At the r2SCAN+rVV10 level, Cs4CrSiP4 (C2/m) shows a magnetization M of 0.00 μB per atom. According to r2SCAN, WOF4 (I4) has a formation energy per atom of -2.80 eV per atom. Experiment gives WOF4 (C2/m) a formation enthalpy of -1407 kJ/mol (298 K). According to r2SCAN, V3IrC (Pm-3m) has an average volume per atom of 12.2 Å^3/atom. According to r2SCAN+rVV10, TlAgPdBr6 (R3) has a formation energy per atom of -0.47 eV per atom. According to r2SCAN+U, PbNiTeO6 (R3) has an average volume per atom of 14.1 Å^3/atom. According to r2SCAN, CsMg2Si2 (I4/mmm) has an average volume per atom of 25.5 Å^3/atom. At the r2SCAN+rVV10 level, MgBrF (Cm) shows a crystallographic density D_x of 3.45 g/cm^3 and an atomisation energy per atom of 3.93 eV per atom. According to r2SCAN+U, Ra2NbMoO6 (Fm-3m) has an average volume per atom of 14.4 Å^3/atom.